r²SCAN on HSE06 geometries predicts that the C<sub>Al</sub>–Zn<sub>Al</sub> pair in α-alumina (charge +1, spin 1/2, about C1 symmetry, nucleus: Al with 6 O at 1.86 to 1.96 Å, 1.91 Å from the atom with the most spin) has a ²⁷Al C<sub>Q</sub> of 1.87 MHz and a net spin within the atom's Voronoi cell of -0.006 electrons.

HSE06 hybrid DFT predicts that the Y<sub>Al</sub>–Zr<sub>Al</sub> pair in wurtzite aluminum nitride (charge 0, spin 1/2, about Cs symmetry, nucleus: Al with 4 N at 1.84 to 1.90 Å, 5.59 Å from the atom with the most spin, mean of 2 alike) has a ²⁷Al C<sub>Q</sub> of 3.36 MHz, an asymmetry of the EFG tensor of 0.50 and a net spin within the atom's Voronoi cell of 0.001 electrons.